First-principles data

1. Cd2 S1 Te5 Zn4 in P1, Li substitutional on Zn (site 2 of 4), substitution level 1/8: r2SCAN (remark: doubtful: it includes the strain energy of another functional's geometry) substitution energy 0.02 eV
2. X2 phase yttrium oxyorthosilicate, Sr substitutional on Y (6-fold site), substitution level 1/8: r2SCAN substitution energy 4.50 eV
3. Al3 Nb1 Pd2 in P4/mmm, Mn substitutional on Nb, substitution level 1/4: MS-B86bl (remark: doubtful: it includes the strain energy of another functional's geometry) substitution energy 0.39 eV
4. Co4NiCu in P-6, Zn substituting for Cu, 1 in 6: vdW-DF2 (remark: doubtful: it includes the strain energy of another functional's geometry) substitution energy -0.16 eV
5. Cu4 La1 Pd8 in C2/m, Au substitutional on Pd (12-fold site), substitution level 1/16: optPBE-vdW (remark: doubtful: it includes the strain energy of another functional's geometry) substitution energy -0.16 eV
6. Mg4 N8 Ta3 Ti1 in R-3m, O substitutional on N (next to 3 Mg, 2 Ta and 1 Ti), substitution level 1/16: SevenNet-0 (machine-learned potential) substitution energy -1.91 eV
7. rhombohedral trinickel carbide, S substitutional on C, substitution level 1/8: HSE06 (remark: doubtful: it includes the strain energy of another functional's geometry) substitution energy -0.36 eV
8. Pt2 Rb1 S3 in R-3m, Co substitutional on Pt (6-fold site), substitution level 1/8: HSE06 (remark: doubtful: it includes the strain energy of another functional's geometry) substitution energy 1.11 eV
9. Ir1 Mo1 V2 in Fm-3m, Sn substitutional on vanadium, substitution level 1/16: PBEsol substitution energy 0.84 eV
10. Al1 Ru1 Zr1 in P31m, Zn substitutional on Al, substitution level 1/9: r2SCAN substitution energy 0.82 eV
11. Rh2Al5 in P63/mmc, W substituting for Rh (12-fold site), 1 in 8: PBEsol substitution energy 3.06 eV
12. wurtz-kesterite Li₂CoSnS₄, Sb substitutional on Co, substitution level 1/4: r²SCAN+rVV10 (remark: doubtful: it includes the strain energy of another functional's geometry) substitution energy 2.10 eV